First-principles data

rev-vdW-DF2 predicts that (CH3)2NNH2(ads) on Ru(0001) with an initial acetylacetonate coverage of 2.5 per nm² (1.59 nm² cell, acac: acetylacetonate) (remark: this method missed its lab check on clean surfaces) has an adsorption energy (negative if bound) of -1.03 eV.
rev-vdW-DF2//r²SCAN+rVV10 gives adsorbed SiCl(CH3)3 on the bare (100) facet of NiO (adsorbed as the whole molecule, 0.73 per square nanometre) (remark: not checked against measurements; no Hubbard U) an adsorption energy (negative if bound) of -0.63 eV.
rev-vdW-DF2 gives CH2CHNH2 adspecies on the Al termination of Ni2Al3(10-11) (remark: this method missed its lab check) an adsorption energy (negative if bound) of -2.29 eV and a formation energy (against CH4(g), NH3(g) and H2(g)) of 0.50 eV.
ωB97M-V//r²SCAN+rVV10 gives acetylacetone (enol) adsorbed on β-Si3N4(0001) with 6.0 Cl and 6.0 NH per nm² (adsorbed as the whole molecule, 0.67 per square nanometre) (remark: not checked against measurements) an adsorption energy (negative if bound) of -0.46 eV.
optB88-vdW//rev-vdW-DF2 gives adsorbed MoOCl4 on Mo(321) with preadsorbed CO at 7.2 per nm² (slab area 1.11 × 10⁻¹⁴ cm² per cell) (remark: the same calculation in rev-vdW-DF2 missed its lab check on clean surfaces; the layer rearranges into a higher form than its reference, and a lower one may exist; it may split as it lands) an adsorption energy (negative if bound) of -4.64 eV and a change in adsorption energy from the clean surface (positive if weaker) of 2.15 eV.
HSE06-D3//r²SCAN+rVV10 gives C2H6 adsorbed on amorphous HfO2 (F: 6.7 nm⁻²) (adsorbed as the whole molecule, 0.84 per square nanometre) (remark: not checked against measurements; one small patch, and a learned potential made the glass; the surface is metastable, as it has a lower form) an adsorption energy (negative if bound) of -0.52 eV.
rev-vdW-DF2 predicts that adsorbed Rh(CH2CHCH2)(CO)2 on Rh(211) with preadsorbed H at 11.2 atoms/nm² (slab area 1.07 × 10⁻¹⁴ cm² per cell) (remark: this method missed its lab check on clean surfaces) has an adsorption energy (negative if bound) of -3.34 eV.
r²SCAN+rVV10 gives Mo(C6H6)2 on clean RuO2(110) (adsorbed as the whole molecule, 0.85 per square nanometre) (remark: this method missed its lab check; partly dissociated, with a bond stretched by over 18%; the slab's magnetism is unchecked; the slab's magnetism is probably much exaggerated; at best metastable, as a reacted form is lower in r2SCAN+rVV10) an adsorption energy (negative if bound) of -2.65 eV.
optB88-vdW//rev-vdW-DF2 gives CH3 adsorbed on an Al/Ni-terminated NiAl(110) slab already carrying 3.0 Me-amd per nm² (1.64 nm² cell, Me-amd: N,N'-dimethylacetamidinate) (remark: the same calculation in rev-vdW-DF2 missed its lab check on clean surfaces) an adsorption energy (negative if bound) of -1.51 eV.
rev-vdW-DF2 predicts that adsorbed H2 on the aluminum-terminated (110) surface of Al3Ti already bearing 8.6 CH3 per square nanometer (slab area 1.4 × 10⁻¹⁴ cm² per cell) (remark: this method missed its lab check on clean surfaces; the layer has a lower arrangement that the search missed; the layer is metastable) has an adsorption energy (negative if bound) of -0.06 eV and a change in adsorption energy from the clean surface (positive if weaker) of -0.01 eV.
r²SCAN+rVV10 predicts that octafluorocyclobutane adsorbed on bare AlN(10-10) (adsorbed as the whole molecule, 1.08 per square nanometre) (remark: not checked against measurements) has an adsorption energy (negative if bound) of -0.62 eV.
rev-vdW-DF2 predicts that WCl5/Cu(100), clean surface (adsorbed as the whole molecule, 0.99 per square nanometre) (remark: the same calculation in r2SCAN+rVV10 missed its lab check) has an adsorption energy (negative if bound) of -2.54 eV.
RPBE//rev-vdW-DF2 predicts that Al(N(CH3)2)3 adsorbed on Al/Sc-terminated Al3Sc(111) precovered with 3.4 N(CH3)2 per nm² (slab area 2.03 × 10⁻¹⁴ cm² per cell) (remark: the same calculation in rev-vdW-DF2 missed its lab check on clean surfaces) has an adsorption energy (negative if bound) of 0.35 eV.
RPBE//rev-vdW-DF2 gives Mo(PF3)6 on the Si-terminated (112) surface of tetragonal MoSi2 bearing 3.6 CH3 species per nm² (slab area 1.65 × 10⁻¹⁴ cm² per cell) (remark: the same calculation in rev-vdW-DF2 missed its lab check on clean surfaces) an adsorption energy (negative if bound) of 0.35 eV and a change in adsorption energy from the clean surface (positive if weaker) of 0.02 eV.
vdW-DF2 gives EtSH adsorbed on bare tetragonal W2N(001), of the β-Mo2N type (adsorbed as the whole molecule, 0.68 per square nanometre) (remark: the same calculation in r2SCAN+rVV10 missed its lab check; the surface is metastable, as it has a lower form; at best metastable, as a reacted form is lower in r2SCAN+rVV10) an adsorption energy (negative if bound) of -1.19 eV.
HSE06-D3//r²SCAN+rVV10 gives C2H6 on Si(100)-(2×1) bearing a NH2–H pair on every dimer in the same-side (non-alternating) arrangement along the row (adsorbed as the whole molecule, 0.85 per square nanometre) (remark: not checked against measurements) an adsorption energy (negative if bound) of -0.25 eV.
r²SCAN+rVV10 gives Si2Cl6 adsorbed on bare Pt(111) (coverage 0.94 per nm², intact) (remark: this method missed its lab check; at best metastable, as a reacted form is lower in r2SCAN+rVV10) an adsorption energy (negative if bound) of -0.92 eV.
RPBE//rev-vdW-DF2 gives H2 adsorbed on the Cl-precovered (6.9 nm⁻²), Ni/Si-terminated NiSi(111) surface (slab area 1.16 × 10⁻¹⁴ cm² per cell) (remark: the same calculation in rev-vdW-DF2 missed its lab check on clean surfaces) an adsorption energy (negative if bound) of 0.02 eV and a change in adsorption energy from the clean surface (positive if weaker) of 0.01 eV.
r²SCAN+rVV10 predicts that NF3 over fluorinated c-In2O3(111) (bixbyite, 3.4 F_br per nm²) (adsorbed as the whole molecule, 0.56 per square nanometre) (remark: not checked against measurements; at best metastable, as a reacted form is lower in r2SCAN+rVV10) has an adsorption energy (negative if bound) of -0.44 eV.
r²SCAN+rVV10//rev-vdW-DF2 predicts that Si2Cl6 adsorbed on Si-terminated NiSi2(111) precovered with 1.7 PF3 per nm² (1.15 nm² cell) (remark: the same calculation in rev-vdW-DF2 missed its lab check on clean surfaces) has an adsorption energy (negative if bound) of -0.60 eV and a change in adsorption energy from the clean surface (positive if weaker) of -0.09 eV.
HSE06-D3//r²SCAN+rVV10 predicts that the SiH3(NiPr2) + bare rutile SnO2(110) system (adsorbed as the whole molecule, 0.78 per square nanometre) (remark: not checked against measurements; depends on the slab's thickness; at best metastable, as a reacted form is lower in r2SCAN+rVV10) has an adsorption energy (negative if bound) of -1.57 eV.
rev-vdW-DF2 predicts that WF6/Au(111), clean surface (adsorbed as the whole molecule, 0.86 per square nanometre) (remark: the same calculation in r2SCAN+rVV10 missed its lab check; the real surface's reconstruction is left out) has an adsorption energy (negative if bound) of -0.26 eV.
r²SCAN+rVV10//rev-vdW-DF2 gives C6H6 on Si/Ti-terminated Ti5Si3(0001) (remark: the same calculation in rev-vdW-DF2 missed its lab check; run without spin, with rev-vdW-DF2's change with spin added; the program warned about an electronic state) an adsorption energy (negative if bound) of -2.06 eV and a formation energy (against CH4(g) and H2(g)) of 5.21 eV.
rev-vdW-DF2 gives Si2Cl6 on Co/Si-terminated CoSi(100) in the presence of preadsorbed CO (3.4 × 10¹⁴ cm⁻²) (slab area 1.17 × 10⁻¹⁴ cm² per cell) (remark: this method missed its lab check on clean surfaces) an adsorption energy (negative if bound) of -1.11 eV.